{"formula": "clean (0001) facet of α-phase Al2O3", "case": "reaction SiMe3(NMe2) → SiMe3* + NMe2* (dissociative adsorption), in-plane supercell area 1.37 nm²", "xc": "rev-vdW-DF2//r2SCAN+rVV10", "remark": "r2SCAN+rVV10 missed its lab check on barriers", "Ea from the adsorbed state [eV]": 1.72, "transition-state energy relative to the separated reactants [eV]": -0.42, "reverse activation barrier Ea(rev) [eV]": 0.73}
{"formula": "Pd + Re system (two neutral atoms in free space)", "case": "lowest state found, classical two-body scattering using the repulsive portion of V(R), COM collision energy", "xc": "scalar-relativistic PBE0", "remark": "not checked against measurements", "diffusion cross section at 100 eV [Å²]": 4.94, "diffusion cross section at 300 eV [Å²]": 3.33, "diffusion cross section at 1000 eV [Å²]": 1.99, "diffusion cross section at 3000 eV [Å²]": 1.13}
{"formula": "zinc blende GaSb", "case": "Sb-site H (H_Sb), relaxed off-site H, interstitial–vacancy-like configuration, defect charge -2", "xc": "r2SCAN + T-matrix", "remark": "not checked against measurements; the defect's scattering is probably a little low; a weak resonance can come from the cell's size; rough, as an atom is too loosely held to be harmonic", "frequency of resonant phonon scattering [THz]": 1.0}
{"formula": "β-Si3N4(0001) with 6.0 OH and 6.0 NH per nm²", "case": "etch step (*N)2(*NH)Si(OH) + HF(g) → (*N)2SiF(OH)···*NH2 (HF adding across the Si-N back bond (to *NH)), 1.50 nm² cell", "xc": "r2SCAN+rVV10", "remark": "not checked against measurements; the surface is metastable, as it has a lower form", "adsorption energy of the pre-reaction complex (negative if exothermic) [eV]": -0.59, "energy of the product state with respect to the non-interacting reactants [eV]": 0.31}